formula	symmetry	case	method	remark	result
tetragonal AuCuIn	I4mm	-	LAK	-	DOS within ~0.4 eV of E_F 0.277 states/eV per atom
L21 NbCo2Al	-	substitutional Zr impurity at the Nb site (Zr_{Nb}), 1 of 8 replaced	r2SCAN	-	DOS within ~0.4 eV of E_F 0.295 states/eV per atom; spin polarization near the Fermi level 84.64 %; net μ_spin per cell 15 μB; largest local magnetic moment (spin contribution) 1.165 μB
Nb2AlC MAX phase	P63/mmc	-	rev-vdW-DF2	-	DOS within ~0.4 eV of E_F 0.362 states/eV per atom
tetragonal Ca2CoNi3P4	P-4m2	neutral Co-site vacancy (V_{Co}), 40-site supercell	PBEsol	-	DOS within ~0.4 eV of E_F 0.528 states/eV per atom; spin polarization near the Fermi level -5.80 %; net μ_spin per cell 2.321 μB; largest local magnetic moment (spin contribution) 0.754 μB
EuZn2Ga2	P4/nmm	-	HSE06	doubtful	DOS within ~0.4 eV of E_F 0.333 states/eV per atom
trigonal IrRhNiAl3	P3m1	substitutional Si impurity at the Al site (Si_{Al}) (next to 3 Ir, 2 Ni and 3 Rh), 1 of 18 replaced	mBEEF	-	DOS within ~0.4 eV of E_F 0.502 states/eV per atom
T′-La2CuO4	-	substitutional Cd impurity at the La site (Cd_{La}), 1 of 10 replaced	r2SCAN	-	DOS within ~0.4 eV of E_F 0.431 states/eV per atom
trigonal MoP	P3m1	substitutional Fe impurity at the Mo site (Fe_{Mo}), 1 of 18 replaced	PBEsol	-	DOS within ~0.4 eV of E_F 0.406 states/eV per atom; spin polarization near the Fermi level -0.74 %; net μ_spin per cell 1.357 μB; largest local magnetic moment (spin contribution) 1.380 μB
cubic PdNi4In	F-43m	substitutional Cu impurity at the Ni site (Cu_{Ni}), 25% Cu substitution	PBEsol	-	DOS within ~0.4 eV of E_F 1.104 states/eV per atom
orthorhombic ZrPtSi2	Cmcm	substitutional As impurity at the Si site (As_{Si}) (3-fold site), 1 of 36 replaced	PBEsol	-	DOS within ~0.4 eV of E_F 0.258 states/eV per atom
tetragonal PtPd4Ni4	I4/mmm	neutral O interstitial (O_{i}), 27-site supercell	r2SCAN-L	-	DOS within ~0.4 eV of E_F 1.196 states/eV per atom; spin polarization near the Fermi level -58.57 %; net μ_spin per cell 14.87 μB; largest local magnetic moment (spin contribution) 0.883 μB
Zr6GaAl	P-6m2	neutral Zr vacancy (site 2 of 2), 24-atom cell	r2SCAN	-	DOS within ~0.4 eV of E_F 0.888 states/eV per atom
tetragonal YTiIr2Al	I-4m2	-	HSE06	-	DOS within ~0.4 eV of E_F 0.529 states/eV per atom
trigonal Li14MnCuO9	P3	neutral Li-site vacancy (V_{Li}) (site 3 of 6), 25-site supercell	r2SCAN	-	DOS within ~0.4 eV of E_F 0.130 states/eV per atom; spin polarization near the Fermi level 73.45 %; net μ_spin per cell 3 μB; largest local magnetic moment (spin contribution) 2.807 μB
orthorhombic Ni3Al2	Fdd2	substitutional Pt impurity at the Ni site (Pt_{Ni}) (site 1 of 2), 1 of 18 replaced	BEEF-vdW	-	DOS within ~0.4 eV of E_F 0.611 states/eV per atom
orthorhombic ordered BaYSb0.75As0.25	Amm2	-	vdW-DF-C09	-	DOS within ~0.4 eV of E_F 1.133 states/eV per atom
Y2Re3NiSi4	P-4m2	-	PBEsol	-	DOS within ~0.4 eV of E_F 0.621 states/eV per atom
tetragonal HfNi2Si2	I4/mmm	substitutional Pd impurity at the Si site (Pd_{Si}), 25% Pd substitution	r2SCAN	-	DOS within ~0.4 eV of E_F 0.677 states/eV per atom
orthorhombic ordered LaPd2Sn1.5Ge0.5	C222	substitutional Zn impurity at the Sn site (Zn_{Sn}) (4-fold site), 1 of 9 replaced	BEEF-vdW	-	DOS within ~0.4 eV of E_F 0.608 states/eV per atom
orthorhombic LaPd2Hg2	Fmmm	-	BEEF-vdW	-	DOS within ~0.4 eV of E_F 0.594 states/eV per atom
YHfPt6	P4/mmm	neutral Pt vacancy (next to 8 Pt and 4 Y), 32-atom cell	PBEsol	-	DOS within ~0.4 eV of E_F 0.479 states/eV per atom
tetragonal Sr2MgPd4Si3	P-4m2	neutral Si on the Pd site (Si_{Pd}) (site 1 of 3), 40-site supercell	MS0	-	DOS within ~0.4 eV of E_F 0.450 states/eV per atom
Ti3C2Si MAX phase	-	substitutional Hf impurity at the Ti site (Hf_{Ti}) (3-fold site), 1 of 24 replaced	rev-vdW-DF2	-	DOS within ~0.4 eV of E_F 0.309 states/eV per atom
trigonal TiNiAl2	P3m1	-	PBEsol	-	DOS within ~0.4 eV of E_F 0.674 states/eV per atom